DFT results

formula; space group; system; method; calculated E_g (direct) [eV]
Bi2O2Se; I4/mmm; pressurized to 5 GPa; LDA; 1.563
TaAsO5; P4/nmm; -3.6% uniaxial deformation along [110]; PBEsol; 4.000
MgZn4SeTe4; R3m; pressurized to 2 GPa; DD-RSH-CAM; 2.180
V2MoO8; Cmm2; -2.25% uniaxial deformation along [010]; r2SCAN; 1.745